First-principles data

| crystal | symmetry | method | largest atom-resolved magnetic moment [μB] | saturation magnetisation μ_0M_s [T] | magnitude of the spin polarization at the Fermi level [%] | energy by which FM order is favored over the best competing order [meV per magnetic atom] |
|---|---|---|---|---|---|---|
| tetragonal Mn2Ni4Al3 | No. 139 | r²SCAN | 3.74 | 0.00 | 0.00 | -106 |